[RPBE//rev-vdW-DF2] reaction Ru(CH2CHCH2)2(cod)* + O* → Ru(cyclo[CCH2CH2CHCHCH2CH2CH])(CH2CHCH2)2* + OH* on Ru(0001) precovered with 7.5 O per nm², 1.59 nm² cell, cod: 1,5-cyclooctadiene (remark: the barrier may be too high, as the path starts above the reactants' lowest state; the clean surface's cell may differ in width): transition-state destabilization relative to the clean surface, both energies referenced to the gas (positive = less stable) = 1.35 eV